{"compound": "LiHg2S2I", "space_group": "Cmc21", "method": "r2SCAN", "density [g/cc]": 5.97, "decomposition energy ΔEd (compound minus competing phases) [meV per atom]": 16, "cohesion energy [eV atom⁻¹]": 2.22}
{"compound": "hexagonal Y2PbC", "space_group": "P6_3/mmc", "method": "r²SCAN+rVV10, from the optical spectrum", "plasma frequency ωp of the free electrons [eV]": 4.25}